Formula & Space group & System & Method & Remark & Result \\
\hline
Si-H bond of Si(OH)3-H broken by aqueous OH⁻ in the presence of N(CH3)4⁺ & - & associative mechanism, 3 additional explicit waters, preformed etchant complex at 1 mol/L & PBE0-D3(BJ)/SMD//B3LYP-D4 & this method missed its lab check; B3LYP-D4 and ωB97M-V disagree, so the saddle may be misplaced & Gibbs free energy of activation ΔG‡ at 25 °C for the greatest climb from the reactants or any previously reached minimum 56.4 kJ/mol; log₁₀(k_TST/s⁻¹) per bond (25 °C, [preassociated etchant] = 1 M) 2.9 \\
β-Si3N4 (0001) with surface densities of 6.0 nm⁻² for NH2 and 6.0 nm⁻² for NH & - & V atom (in Cl2OV; bonded to O and 2 Cl, and to N of the surface) of the adsorbed product of the step N-H* + VOCl3 → N-VOCl2* + HCl, coverage = 0.67/nm2 & r²SCAN ΔSCF on r²SCAN+rVV10 geometries & its lab check passed, but had no case like this; its calibration, in a metal, may not carry over; the product may have lower forms; less sure, as electrons probably drifted into a level that the hole pulls down; less sure for a transition metal in a compound & binding energy Eb of the vanadium 2p3/2 level with respect to the vacuum level of the surface without adsorbates (calibrated to one measured line) 520.26 eV \\
AlN & - & missing Al atom adjacent to C substituting for N, net spin moment: 0 μB for charge 0, 1 μB for charge -1, metastable defect configuration for charge 0 & r2SCAN & one charge is never the lowest (negative U); the same atoms are lower as another defect; a lower electronic state was found; such values missed their lab check & reorganization energy in charge state 0, from the optimized geometry of charge state -1 0.36 eV; Huang–Rhys factor in charge state 0, starting from the geometry of charge state -1 4.8; effective vibrational quantum ħΩ at charge 0 along the generalized coordinate Q between charge states 0 and -1 53 meV; reorganization energy in charge state -1, from the optimized geometry of charge state 0 0.36 eV; Huang–Rhys factor in charge state -1, starting from the geometry of charge state 0 4.6; effective vibrational quantum ħΩ at charge -1 along the generalized coordinate Q between charge states 0 and -1 56 meV \\
clean NiSi(010) (Pnma setting, b the shortest axis) & - & I atom (bonded to Si, and to 2 Ni of the surface) of intact adsorbed SiI4, coverage = 0.89/nm2 & r²SCAN ΔSCF on r²SCAN+rVV10 geometries & not checked against measurements; the thin slab distorts; the surface is metastable, as it has a lower form; partly dissociated, with a bond stretched by over 18%; at best metastable, as a reacted form is lower & I 3d5/2 binding energy shift relative to I bonded to Si in gas-phase SiI4 (work function of the adsorbate-free surface added) -2.35 eV; I 3d5/2 BE shift, initial-state part (adsorbate-free surface WF added, reference: I bonded to Si in gas-phase SiI4) 0.24 eV; electronic relaxation part of the work-function-corrected iodine 3d5/2 XPS shift vs. I attached to Si in SiI4 vapour (Φ of the adsorbate-free surface added) -2.59 eV \\
interstitial O near the interface of amorphous SiO2 on amorphous InGaZnO4 & - & 1.8 Å into the amorphous SiO2 from interface 1, bonded to 2 Si at charge +2, bonded to 2 Si at charge -2 & HISS & one site in one model; shallow levels aren't counted; includes a wider rearrangement of the stack; the defect moves or rebonds away from this site; its depth differs with its charge & stable charge state q at EF = EV (amorphous InGaZnO4) 2 e; stable charge state with the Fermi level at the conduction band minimum of a-InGaZnO4 -2 e \\
reaction AlH3Cl* → AlH3* + Cl* on Al-terminated D023-ZrAl3(110) & - & - & harmonic transition-state theory on rev-vdW-DF2 & this method missed its lab check on barriers & log10 of the rate constant of the forward reaction in s⁻¹ at 200 °C 11.4; log10 of the rate constant of the forward reaction in s⁻¹ at 300 °C 11.6; log10 of the rate constant of the forward reaction in s⁻¹ at 400 °C 11.8; log10 of the reverse rate constant in s⁻¹ at 300 °C, per site at unit coverages 8.4 \\
amorphous In-Zn-O with In:Zn = 1:5 & - & O atom (bonded to 2 In and 2 Zn; 2.88 Å from the defect) at an O vacancy holding one H (charge -1; as H on metal; the missing O was bonded to 1 In and 3 Zn; nearest metals Zn at 1.7 Å, Zn at 1.9 Å, In at 2.1 Å, Zn at 2.6 Å and Zn at 2.9 Å) & r2SCAN & not checked against measurements; a learned potential made the glass; it may ionize in a larger cell; metals trap two of the electrons, and in HSE06 such forms are almost never as stable as charge +1; without the cell's charged background, about 0.2 eV higher per unit of positive charge; with the core hole its sign may differ & initial-state oxygen 1s core-electron binding energy minus its mean value in the film without defects 0.45 eV; defect-induced initial-state shift in the O 1s binding energy of the same atom -0.08 eV \\
atomic O adsorbed on Si-terminated NbSi2(10-12) precovered with 11.7 O per nm² & - & 1.53 nm² cell & rev-vdW-DF2 & this method missed its lab check on clean surfaces; the surface itself rearranges; the layer has a lower arrangement that the search missed; may include a further rebuilding of the surface & formation energy w.r.t. H2O(g) + H2(g) -1.54 eV; shift in adsorption energy vs. the clean surface (positive if weaker) -0.09 eV \\
bare amorphous HfO2 & - & surface Hf atom (bonded to 5 O, and to O of the adsorbate; 1.8 Å below the adsorbate-free surface's top heavy atom) beside reacted acetylacetone (enol) (split into C5H7O2 (on Hf) and H (on O)), coverage 0.84 per nm² & r²SCAN ΔSCF on r²SCAN+rVV10 geometries & its lab check passed, but had no case like this; one small patch, and a learned potential made the glass; other products may be lower; less sure for a transition metal in a compound & Hf 4f7/2 chemical shift referenced to the substrate's own Hf 4f7/2 line 0.32 eV; initial-state contribution to the substrate-referenced hafnium 4f7/2 binding-energy shift 0.29 eV; final-state component of the Hf 4f7/2 CLS (referenced to the substrate line) 0.03 eV \\
GaN & - & interstitial Fe atom, orientation-averaged, defect charge +1, spin moment 3 μB, concentration 1·10²⁰ cm⁻³, neglecting scattering by free electrons and holes & PBEsol (partly with r²SCAN force constants) + T-matrix and Boltzmann transport & the same calculation in r2SCAN missed its lab check on dopants that give free carriers; the defect's scattering is probably a little low; leaves out scattering by the defect's spin or reorientation & lattice thermal conductivity at room temperature with a boundary scattering length of 20 nm 14.0 W/m·K; lattice thermal conductivity at room temperature with a boundary scattering length of 100 nm 27.3 W/m·K; lattice thermal conductivity at room temperature with a boundary scattering length of 1000 nm 48.2 W/m·K \\
the reaction Co(CH3N(CH3)CH2CHN(CH3)CH3)Cl2* → CoCl2* + CH3N(CH3)CH2CHN(CH3)CH3* on Co/Si-terminated CoSi2(110) & - & - & harmonic transition-state theory on optB88-vdW//rev-vdW-DF2 & the same calculation in rev-vdW-DF2 missed its lab check on barriers; the barrier may be too low, as DFT didn't follow the whole path & log10 of the rate constant of the forward reaction in s⁻¹ at 200 °C 8.9; log10 of the rate constant of the forward reaction in s⁻¹ at 300 °C 9.7; log10 of the rate constant of the forward reaction in s⁻¹ at 400 °C 10.3; log10 of the reverse rate constant in s⁻¹ at 300 °C, per site at unit coverages 2.7 \\
reaction MoI4(g) + 12 SiHCl3(g) → MoSi2(s) + 6 SiCl4(g) + 4 SiCl3I(g) + 6 H2(g) & - & - & ωB97M(2) with measured sublimation enthalpies and rev-vdW-DF2's formation energy of the solid & the same calculation in ωB97M-V missed its lab check & ΔH_298K for the reaction -3.42 eV \\
AlF2(a) → AlF(a) + F(a) on the Rh(100) facet & - & - & rev-vdW-DF2 & this method puts whole depositions too far uphill & energy of reaction with all species adsorbed separately 0.49 eV \\
BiSbTe3 & P2/m & Sn substituting for Te, ordered-alloy host, defect on the 2n Wyckoff position with 1 Sb and 2 Bi neighbours (mean distance 3.04 Å), growth extreme that favours the defect, μ_Sn − μ_Sn(elemental) = -0.35 eV, μ_Te − μ_Te(elemental) = -0.22 eV & r²SCAN+rVV10 with HSE06 band edges & an unsure finite-size correction; not checked against measurements & E_f(q = -2, EF = E_VBM) 1.84 eV; defect formation energy at mid-gap 1.23 eV \\
reaction cyclo[CCCCHCHCH]* → CCHCHCHCC* on Si-terminated tetragonal WSi2(112) precovered with 14.5 Si per nm² & - & surface cell area 1.24 nm² & optB88-vdW//rev-vdW-DF2 & not checked against measurements; the surface itself rearranges; the layer rearranges into a lower form than its reference; the layer rearranges into a higher form than its reference, and a lower one may exist; the search may have missed a lower arrangement of the layer & energy of reaction with all species adsorbed separately 1.12 eV \\
gas-phase reaction between WO2Cl2 and GeH4 yielding the addition product W(GeH3O)(OH)Cl2 & - & - & r²SCAN-D4//ωB97X-D3(BJ) & not checked against measurements; strong spin-orbit coupling is left out & enthalpy of activation at 298 K (singlet pathway, from separated reactants) 195.6 kJ/mol \\
amorphous In-Ga-O with In:Ga = 1:2 & - & O atom (bonded to 2 In and 1 Ga; 2.81 Å from the defect) at an O vacancy (charge 0; the missing O was bonded to 2 In and 2 Ga; nearest metals In at 1.8 Å, Ga at 2.1 Å, Ga at 2.1 Å, In at 2.6 Å and Ga at 3.3 Å) & LAK on r²SCAN geometries & such values missed their lab check; a learned potential made the glass & ¹⁷O C_Q 4.13 MHz \\
the reaction Al(CH3CH(CH2)CH3)3* → Al(CH3CH(CH2)CH3)2* + CH3CH(CH2)CH3* on Al/Sc-terminated Al3Sc(111) precovered with 6.9 Br per nm² & - & 2.03 nm² cell & r²SCAN+rVV10//rev-vdW-DF2 & the same calculation in rev-vdW-DF2 missed its lab check on clean surfaces' barriers; it binds differently on the clean surface & ΔΔE_TS (covered − clean, each vs. gas phase) 1.81 eV \\
reaction Ir(cod)(Cp)* → Ir(cyclo[CCH2CH2CHCHCH2CH2CH])(Cp)* + H* on Ir(111) precovered with 5.6 CO per nm² & - & 1.61 nm² cell, cod: 1,5-cyclooctadiene & r²SCAN+rVV10//rev-vdW-DF2 & the same calculation in rev-vdW-DF2 missed its lab check on clean surfaces' barriers; any barrier to entering the layer is left out & apparent activation energy relative to the gas-phase reactant -0.81 eV \\
amorphous 2:1:2 indium-gallium-zinc oxide & - & Zn atom (neighbours O at 1.93, 1.94 and 1.97 Å; H at 1.63 Å; nearest metal Zn at 3.06 Å; 1.63 Å from the defect) at interstitial H (charge -1; as H on metal; nearest metals Zn at 1.6 Å, In at 1.9 Å, Ga at 3.4 Å, Zn at 3.5 Å and Zn at 3.5 Å) & r2SCAN & such values missed their lab check; a learned potential made the glass; usually not the lowest form at this charge & ⁶⁷Zn quadrupole coupling C_Q (eQV_zz/h) 5.1 MHz; quadrupolar asymmetry parameter ηQ 0.74 \\
bare Si(100), with buckled dimers (p(2×2)) & - & N atom (bonded to 2 C and Hf, and to Si of the surface; one of 2 alike) of intact adsorbed Hf(NEtMe)4, coverage 0.42 per nm² & r²SCAN ΔSCF on r²SCAN+rVV10 geometries & its lab check passed, but had no case like this & binding energy Eb of the nitrogen 1s level with respect to the vacuum level of the surface without adsorbates (calibrated to one measured line) 404.23 eV \\
amorphous InGaZnO4 surface carrying 6.9 × 10¹⁴ OH/cm² & - & band of the Al-O stretch of O bonded to Al and two Zn (mixed with the skeletal bend at Zn bonded to four O; one mode per cell) at the reacting site before the step O-H* + O-AlCl2* → (O)2AlCl* + HCl (earlier: AlCl3 monomer binds at O-H and loses Cl as HCl), cell area 1.2 nm² & rev-vdW-DF2 & one small patch, and a learned potential made the glass; other bonds also changed, which the equation doesn't show & average length of the stretching bonds 1.742 Å \\
zircon-type HfSiO4 & - & Si on the Hf site adjacent to N substituting for O, net charge +3 e & r2SCAN & such values missed their lab check & initial-state chemical shift of the oxygen 1s binding energy for one atom 2.9 Å from the centre of the defect, referenced to the perfect lattice 1.99 eV; initial-state chemical shift of the oxygen 1s binding energy for one atom 3.3 Å from the centre of the defect, referenced to the perfect lattice 0.84 eV; initial-state O 1s BE shift vs. the perfect crystal (avg. of 2 atoms, 3.7 Å from defect center) 0.56 eV; initial-state chemical shift of the oxygen 1s binding energy for one atom 3.8 Å from the centre of the defect, referenced to the perfect lattice 1.33 eV; initial-state chemical shift of the oxygen 1s binding energy for one atom 5.4 Å from the centre of the defect, referenced to the perfect lattice 1.68 eV \\
amorphous Ga-Zn-O with Ga:Zn = 1:5 & - & Zn atom (bonded to 4 O; 3.83 Å from the defect) at an O vacancy (charge +2; the missing O was bonded to 1 Ga and 2 Zn; nearest metals Zn at 2.2 Å, Zn at 2.3 Å, Ga at 2.7 Å, Ga at 3.1 Å and Zn at 3.3 Å) & r2SCAN & not checked against measurements; a learned potential made the glass; includes a lasting rearrangement of the glass; without the cell's charged background, about 0.2 eV higher per unit of positive charge; with the core hole its sign may differ & initial-state zinc 1s core-electron binding energy minus its mean value in the film without defects -0.11 eV; defect-induced initial-state shift in the Zn 1s binding energy of the same atom -0.08 eV \\
polar orthorhombic (Pca21) ZrO2 with Ba on 6.25% of the cation sites and Ta on 12.5% of the cation sites & - & no applied stress, random alloy modelled by one Zr26Ta4Ba2O64 SQS, single-domain, axis convention: 1 the longest axis, 3 parallel to P on the fluorite-referenced branch & LDA & not checked against measurements & piezoelectric coefficient d33 -2.7 pm/V; piezoelectric coefficient d31 -1.8 pm/V; piezoelectric coefficient d32 -4.4 pm/V; piezoelectric coefficient d15 -2.4 pm/V; piezoelectric coefficient d24 7.9 pm/V; substrate-clamped piezoelectric response d33,f along c -4.97 pm/V \\
amorphous Ga-Zn-O with Ga:Zn = 5:1 & - & O atom (bonded to 1 Ga and 2 Zn; 2.89 Å from the defect) at an O vacancy holding two H (charge 0; as two H on metals; the missing O was bonded to 3 Ga; nearest metals Ga at 1.7 Å, Ga at 1.9 Å, Ga at 2.0 Å, Ga at 3.2 Å and Zn at 3.2 Å) & HSE06 on r²SCAN geometries & such values missed their lab check; a learned potential made the glass; includes a lasting rearrangement of the glass & ¹⁷O C_Q 4.95 MHz \\
fluorinated α-Al2O3(0001), with 10.2 F per nm² & - & top Al atom (originally bonded to 3 F and 3 O) carrying 1 SCH3 (the surface has 1 F fewer), in a rebuilt form of the surface, 1.37 nm² cell & r²SCAN+rVV10 & the surface has many rebuilt forms, and lower ones may exist & Bader charge on Al 2.58 e; overall QTAIM (Bader) charge of the ligands -0.71 e; outward displacement of the Al atom 0.05 Å; length of the shortest bond between Al and a surface atom 1.75 Å; remaining surface coordination of the Al atom, ligands excluded 5 \\
Ru(0001) surface with a 1/4 ML p(2×2) oxygen adlayer in hcp hollow sites & - & Cl atom (bonded to W, and to 2 Ru of the surface) of intact adsorbed WCl5, coverage = 0.99/nm2 & PBEsol ΔSCF on r²SCAN+rVV10 geometries & its lab check passed, but had no case like this & Cl 2p3/2 core-level binding energy relative to EF (calibrated against one experimental peak) 199.11 eV \\
beryllium-doped ZnO, hexagonal BN-like polymorph with planarity enforced, 25% cation-site doping & - & in-plane cell vectors of the wurtzite phase's (0001) plane scaled by -1% biaxial strain, one special quasi-random Zn36Be12O48 cell & r²SCAN+rVV10 & - & effective number of nearest neighbors of Zn 3.4; mean bond length around Zn 1.893 Å; effective number of nearest neighbors of Be 3.0; mean bond length around Be 1.545 Å; effective number of nearest neighbors of O 2.6; mean bond length around O 1.724 Å \\
amorphous In-Zn-O with In:Zn = 2:1 & - & O atom (bonded to 2 In and 2 Zn at 1.94 to 2.17 Å), non-defective cell, melt-quench realization 8 & HSE06 on r²SCAN geometries & such values missed their lab check; a learned potential made the glass & ¹⁷O C_Q 2.31 MHz \\
N2H4 on EtCp-precovered Mo(110) (2.3 EtCp/nm²) & - & surface cell area 1.75 nm² & RPBE//rev-vdW-DF2 & the same calculation in rev-vdW-DF2 missed its lab check on clean surfaces; the clean surface's cell may differ in width & shift in adsorption energy vs. the clean surface (positive if weaker) 0.89 eV \\
AgCl(100) surface & - & reaction Ag(CO)* + CO(g) → Ag(CO)2* at a top Ag atom (originally bonded to 4 Cl), 1.81 nm² surface cell & ωB97M-V//r²SCAN+rVV10 & not checked against measurements; a state may be metastable; the whole slab distorted, so it may not be the real surface & reaction energy of the ligand's uptake 0.11 eV \\